Q: What does PBE0-D3(BJ) give for the gas-phase reaction PI2 → PI + I?
A: The P-I distance to the leaving ligand in the reactant is 2.412 Å, the total Wiberg-Mayer bond order to the leaving ligand is 1.15, the relaxed force constant of the bond that breaks is 181 N/m, the Bader charge on the leaving ligand in the reactant is -0.14 e and the electronic dissociation energy to unrelaxed fragments is 235 kJ/mol.

Task: estimate the PBE0-D3(BJ) result for the gas-phase reaction PH2I → PH2 + I.
Answer: P-I distance to the leaving ligand in the reactant 2.447 Å, total Wiberg-Mayer bond order to the leaving ligand 1.00, relaxed force constant of the bond that breaks 182 N/m, Bader charge on the leaving ligand in the reactant -0.19 e and electronic dissociation energy to unrelaxed fragments 249 kJ/mol